According to HISS+SOC, tetragonal indium aluminum antimonide (InAlSb2) in P-4m2 has an average volume per atom of 31.6 Å³/atom. At the HSE06 level, rhombohedral Ca-Pd-Pt compound Ca2PdPt3 in R-3m shows an average volume per atom of 18.8 Å³/atom. According to SevenNet-l3i5 (machine-learned potential), WMoN in Imma has an average volume per atom of 12.2 Å³/atom. According to r2SCAN, tetragonal platinum antimonide (Pt4Sb) in I4/m has an average volume per atom of 16.4 Å³/atom. According to PBEsol+U, AlVO4 in F-43m has an average volume per atom of 21.1 Å³/atom. According to r2SCAN, monoclinic Na2Ga2OSe3 in C2 (+1% uniaxial strain along [010]) has an average volume per atom of 22.3 Å³/atom. According to WC, monoclinic palladium telluride (PdTe5) in P2/m has an average volume per atom of 27.6 Å³/atom. At the r2SCAN+rVV10 level, orthorhombic Sc-Ni-Cu compound Sc3NiCu2 in Cmmm shows an average volume per atom of 16.3 Å³/atom.